DFT results

Within PBE, the (1 0 0) VTiGe₂ surface (Immm) (thickness t = 3.6 Å) is found to have a surface energy of 1.71 J/m2.
the (112̄0) ordered Ba₀.₅Ca₀.₅Ga₂P₂ surface (P3̄m1) (thickness t = 7.9 Å) was studied in r²SCAN (remark: doubtful: it includes the strain energy of another functional's geometry), where its surface energy equals 0.79 J/m2.
the (1 1 0) Nb₂WCrN₂ surface (P4mm) (thickness t = 8.7 Å) was studied in optB88-vdW (remark: doubtful: it includes the strain energy of another functional's geometry), where its surface energy equals 2.49 J/m2.
The (11-20) surface of MgZnO2 (R-3m) (9.0 Å film) was studied in PBE (remark: doubtful: it includes the strain energy of another functional's geometry), where its surface energy equals 1.95 J/m2.
the (112̄0) Na₂PtC₂ surface (P3̄m1) (thickness t = 9.1 Å) was studied in PET-OMat-S (machine-learned potential), where its surface energy equals 0.40 J/m2.
Within PBE, the (100) surface of Fe2CoNi3 (C2) (8.1 Å film) is found to have a surface energy of 2.03 J/m2.
Within revPBE+D3(BJ), the (1 0 0) CsSrBr₃ surface (Pnma) (thickness t = 8.4 Å) (remark: doubtful: it includes the strain energy of another functional's geometry) is found to have a surface energy of 0.35 J/m2.
Within TPSS, the (1 1 0) NbP surface (I4₁md) (thickness t = 7.0 Å) (remark: doubtful: it includes the strain energy of another functional's geometry) is found to have a surface energy of 2.32 J/m2.
Within PBEsol+D3(BJ), the (0 1 0) orthorhombic LiInSe₂ surface (thickness t = 12.6 Å) (remark: doubtful: it includes the strain energy of another functional's geometry) is found to have a surface energy of 0.61 J/m2.
the (0 0 1) rock salt ScN surface (Fm3̄m) (thickness t = 9.0 Å) was studied in PBEsol, where its surface energy equals 1.35 J/m2.
the (0 0 1) fcc Pt surface (thickness t = 3.9 Å) was studied in revPBE (remark: doubtful: it includes the strain energy of another functional's geometry), where its surface energy equals 1.64 J/m2. Experiment gives Pt (Fm-3m) a mean surface energy of 2.28 J/m² (polycrystal).
Within PBE, the (1 1 0) Fe₂PtNi surface (Pmmm) (thickness t = 8.6 Å) is found to have a surface energy of 1.88 J/m2.
Within PBEsol, the (110) surface of MnCoPtNi (Pmm2) (4.3 Å film) is found to have a surface energy of 2.08 J/m2.
Within LDA, the (11-20) surface of AlB2-type ScB2 (P6/mmm) (10.9 Å film) (remark: doubtful: it includes the strain energy of another functional's geometry) is found to have a surface energy of 3.41 J/m2.
Within r2SCAN+rVV10, the (1 1 0) TiTaSi₄ surface (F222) (thickness t = 8.3 Å) (remark: doubtful: it includes the strain energy of another functional's geometry) is found to have a surface energy of 2.80 J/m2.
Within AM05, the (1 0 0) NbAs₂ surface (C2/m) (thickness t = 8.1 Å) (remark: doubtful: it includes the strain energy of another functional's geometry) is found to have a surface energy of 1.60 J/m2.
Within EAM (force field), the (112̄0) CoPtNi surface (P3m1) (thickness t = 3.9 Å) is found to have a surface energy of 2.56 J/m2.
The (110) surface of Li4BaN2 (I41/amd) (4.1 Å film) was studied in PBE, where its surface energy equals 1.06 J/m2.
The (11-20) surface of HfMoFe2Sb2 (R3m) (4.2 Å film) was studied in RPBE+U (remark: doubtful: it includes the strain energy of another functional's geometry), where its surface energy equals 1.53 J/m2.
the (101̄1) Ge surface (P6₃/mmc) (thickness t = 9.3 Å) was studied in SCAN (remark: doubtful: it includes the strain energy of another functional's geometry), where its surface energy equals 0.40 J/m2. Experimentally, Ge (Fd-3m) has a surface energy of 1.06 J/m² ({111} implied).
the (112̄0) ordered Sc₀.₅Al₀.₅N surface (R3m) (thickness t = 6.5 Å) was studied in LDA, where its surface energy equals 1.74 J/m2.
The (001) surface of zabuyelite (Li2CO3) (C2/c) (11.2 Å film) was studied in PBEsol, where its surface energy equals 0.20 J/m2.
the (112̄0) Co₂PdNi surface (R3̄m) (thickness t = 5.1 Å) was studied in PBEsol, where its surface energy equals 2.32 J/m2.
Within CHGNet 0.3.0 (machine-learned potential), the (0 0 1) MgSiO₃ surface (Pnma) (thickness t = 4.8 Å) is found to have a surface energy of 0.84 J/m2.
the (1 0 0) Ga₂AlP₃ surface (Imm2) (thickness t = 5.8 Å) was studied in PBEsol, where its surface energy equals 0.98 J/m2.
The (010) surface of HfPtSi2 (Pmc21) (13.6 Å film) was studied in r²SCAN (remark: doubtful: it includes the strain energy of another functional's geometry), where its surface energy equals 2.64 J/m2.
the (0 1 0) ordered Co₂Hf₀.₅Zr₀.₅Si₂ surface (C2/m) (thickness t = 5.5 Å) was studied in PBEsol, where its surface energy equals 2.87 J/m2.
Within LDA, the (0 1 0) ScCoSi surface (Pnma) (thickness t = 3.9 Å) is found to have a surface energy of 2.24 J/m2.
The (11-20) surface of Ga3AlAs4 (P3m1) (4.1 Å film) was studied in PBE, where its surface energy equals 0.44 J/m2.
Within PBEsol, the (1 0 0) TaV surface (Cmmm) (thickness t = 8.0 Å) (remark: doubtful: it includes the strain energy of another functional's geometry) is found to have a surface energy of 2.61 J/m2.
the (1 0 0) ordered W₀.₅Mo₀.₅ surface (Cmmm) (thickness t = 7.9 Å) was studied in PET-MAD-S 1.6 (machine-learned potential), where its surface energy equals 3.90 J/m2.
The (0001) surface of beta-Sn3N4 (P63/m) (3.4 Å film) was studied in MACE-MPA-0 (machine-learned potential), where its surface energy equals 0.84 J/m2.